Crystal, Space group, Method, Atomic volume [A^3/atom]
Ti₂Co₃NiSiGe₃, "P1, triclinic", r2SCAN, 13.4
Ta₄AgAu, "P1, triclinic", PET-OMat-S (machine-learned potential), 18.1
Nb3Ru, Cmcm, r2SCAN, 16.7
TiV2Nb2Cr2, C2/m, PBEsol, 14.2
Mg₂AgInSe₄, "Cm, monoclinic", r2SCAN+rVV10, 26.7
Hf₂ZrS₄Se₂, "C2, monoclinic", PET-MAD-S 1.6+D3(BJ) (machine-learned potential), 23.5
InGa₄Sb₅, "Imm2, orthorhombic", PET-OMAD-S (machine-learned potential), 29.7
ScZr₄N₅, "I4/m, tetragonal", r2SCAN, 11.9
Pt₂Pd₇, "P6̄2m, hexagonal", PBEsol, 14.8
Fe₃In₂Si₃, "P1̄, triclinic", SevenNet-0 (machine-learned potential), 14.0
CoNiCuAl, "F4̄3m, cubic", PBEsol, 11.1
Pt₂Ag₃, "I4/mmm, tetragonal", SevenNet-l3i5 (machine-learned potential), 16.9
Cs2NaUCl6, Fm-3m, PET-OMat-S+D3(BJ) (machine-learned potential), 32.4
Zr₂Nb₂Fe₄AsP₃, "Pm, monoclinic", r2SCAN, 13.5
CaZnPH, "R3̄m, rhombohedral", PET-OMAD-S (machine-learned potential), 16.1
K₃NbO₂S₂, "Fmm2, orthorhombic", MACE-MPA-0 (machine-learned potential), 27.6